Calculated properties

Task: estimate the r2SCAN meta-GGA result for Ti-doped monoclinic HfO2 (P21/c) with 12.5% of cation sites substituted (epitaxially strained to the (001) plane of the polar phase at +2% biaxial strain, in its own lowest-energy orientation, single Hf28Ti4O64 SQS) (remark: not checked against measurements).
Answer: direction-averaged clamped-strain static permittivity 20.2, static permittivity normal to the film at fixed strain, with its long axis in the film's plane and its twofold axis in the film's plane 23.7, one third of the trace of the optical dielectric tensor 4.78, lowest principal static κ at fixed strain 16.0, ε2^S (static, ε1^S ≤ ε2^S ≤ ε3^S, principal values) 20.8 and largest principal static dielectric constant at fixed strain 23.9

Task: estimate the RPBE//rev-vdW-DF2 result for CHC(O)CF(O)O* → CHC(O)CFO* + O* on Cu(111) (remark: not checked against measurements).
Answer: ΔrE for separately adsorbed species -0.87 eV

Q: What does r2SCAN meta-GGA give for Hf_Si–Si_i defect pair in HfSi2 (Cmcm) (lowest-energy configuration found)?
A: The Ω_rel (supercell size: 108 sites) is 27.2 Å3, the Q_Bader(Hf), antisite is 0.90 e and the Bader charge on the interstitial Si atom is -0.47 e.

Task: estimate the DFT-LDA result for zinc- and molybdenum-codoped wurtzite AlN, with 12.5% and 4.17% of cation sites occupied, respectively (no applied stress, one SQS realization with cell contents Al40Zn6Mo2N48) (remark: the same calculation in r2SCAN+rVV10 missed its lab check; the gap is narrow, which makes responses unsure).
Answer: optical dielectric constant normal to the c-axis 5.48 and ion-clamped dielectric constant parallel to c 6.11

Task: estimate the r2SCAN meta-GGA result for a platinum–oxygen defect pair (Pt_Si–O_i) in Si (charge +1, Cs symmetry, atom: the defect's O, with 2 Si as neighbours).
Answer: largest principal self-force constant with all other atoms frozen 60.2 eV/Å², on-site IFC (intermediate axis, other atoms fixed) 1.63 eV/Å² and on-site force constant along the softest direction (all other atoms fixed) 1.10 eV/Å²

Q: What does HSE06-D3(BJ)//r2SCAN+rVV10 give for the reaction Y* + TMEDA(g) → Y(TMEDA)* (TMEDA = tetramethylethylenediamine) at a top Y atom (originally bonded to 8 F) on (010) YF3 surface (in-plane supercell area: 1.66 nm2) (remark: not checked against measurements)?
A: The ΔE of ligand uptake is -1.29 eV.

Q: What does HISS + transition-state theory with a kT/h prefactor give for an O vacancy near the interface of amorphous Al2O3 on amorphous InGa3Zn2O8 (1.2 Å into the amorphous Al2O3 from interface 1, total charge +2, reaction: H in the O vacancy + H on a nearby anion → the vacancy + H2) (remark: one path at one site in one model; may include a change elsewhere in the stack; not checked against measurements)?
A: The base-10 logarithm of the zero-point-corrected forward rate in s⁻¹ at 125 °C is -8.2, the base-10 logarithm of the zero-point-corrected forward rate in s⁻¹ at 400 °C is 0.6, the common logarithm of the zero-point-corrected back-reaction rate in s⁻¹ at 125 °C is 5.1 and the common logarithm of the zero-point-corrected back-reaction rate in s⁻¹ at 400 °C is 8.5.

Q: What does r2SCAN+rVV10 give for CoCp(CO)2 adsorbed on TiN(111), with a full layer of O in the places of the next N (molecular adsorption, coverage 1.08 nm⁻²) (remark: an idealized termination)?
A: The q_ads (Bader, net) is 0.13 e and the adsorbate-induced work function change is -0.88 eV.

Task: estimate the PBE0-D3(BJ) result for gaseous PH2.
Answer: P-H internuclear separation (center-ligand) 1.423 angstrom, partial charge on the central P from IAO population analysis -0.02 e and Bader charge of the central P atom 1.03 e

Q: What does HSE06 hybrid DFT give for Lu2AlSi2 (Immm) (r²SCAN geometry, a < b < c setting)?
A: The resistivity–mean free path product for transport along a, constant-λ approximation is 18.1 ×10⁻¹⁶ Ω m², the product of bulk resistivity and electron mean free path for current along b, with constant mean free path is 10.0 ×10⁻¹⁶ Ω m², the ρλ along the c axis at constant λ is 25.5 ×10⁻¹⁶ Ω m² and the ρ·λ (constant-MFP model, with ρ taken as 3/Tr σ) is 15.4 ×10⁻¹⁶ Ω m².

Q: What does r2SCAN meta-GGA give for Si (Fd-3m) with Al on 1.85% of the Si sites (9.2×10²⁰ cm⁻³) (periodic array of neutral dopants, at the undoped r2SCAN lattice, no spin-orbit coupling) (remark: not checked against measurements)?
A: The free holes per dopant is 1.

Task: estimate the LAK on r2SCAN geometries result for an O atom (bonded to 3 In and 1 Zn; to 3 In without the defect; 2.77 Å from the defect) at interstitial H (charge -1; as H on metal; nearest metals Zn at 1.8 Å, In at 1.9 Å, Zn at 2.4 Å, In at 3.3 Å and Zn at 3.4 Å) in amorphous oxide with a metal composition of In:Ga:Zn = 2:1:2 (remark: such values missed their lab check; a learned potential made the glass; usually not the lowest form at this charge).
Answer: nuclear quadrupole coupling constant C_Q of ¹⁷O -1.53 MHz

Q: What does r2SCAN meta-GGA give for an O atom (bonded to 4 In; 2.84 Å from the defect) at an O vacancy holding one H (charge +1; as H on metal; the missing O was bonded to 4 In; nearest metals In at 2.0 Å, In at 2.5 Å, In at 2.6 Å, In at 3.0 Å and In at 3.7 Å) in non-crystalline In2O3 (remark: not checked against measurements; a learned potential made the glass; without the cell's charged background, about 0.2 eV higher per unit of positive charge; with the core hole its sign may differ)?
A: The initial-state oxygen 1s core-electron binding energy minus its mean value in the film without defects is 0.44 eV and the initial-state chemical shift of the O 1s XPS binding energy from the same atom's defect-free value is -0.09 eV.

Task: estimate the HSE06 hybrid DFT result for an interstitial cobalt atom (Co_i) in 4H-SiC (minimum-energy geometry along the jump path) (remark: not checked against measurements).
Answer: relaxation volume in charge state 0 8.7 Å3

Task: estimate the rev-vdW-DF2 result for the Ir(211) surface reaction Ir(acac)3* → Ir(CH3C(O)CC(CH3)O)(acac)2* + H* (acac: acetylacetonate) (remark: this method missed its lab check).
Answer: activation energy from the adsorbed reactant 0.65 eV and transition-state energy referenced to the vapor-phase reactant -2.57 eV

Task: estimate the HSE06 on r2SCAN geometries result for a Ga atom (neighbours O at 1.89, 1.92, 2.04 and 2.05 Å; H at 1.62 Å; nearest metal Ga at 3.09 Å; 1.62 Å from the defect) at an O vacancy holding one H (charge +1; as H on metal; the missing O was bonded to 1 In and 2 Ga; nearest metals Ga at 1.8 Å, In at 2.2 Å, Ga at 2.3 Å, Ga at 3.4 Å and Ga at 3.7 Å) in In-Ga-O in the amorphous phase (In:Ga at. ratio 1:5) (remark: such values missed their lab check; a learned potential made the glass).
Answer: gallium-71 quadrupolar coupling C_Q 17.5 MHz and quadrupolar asymmetry parameter ηQ 0.73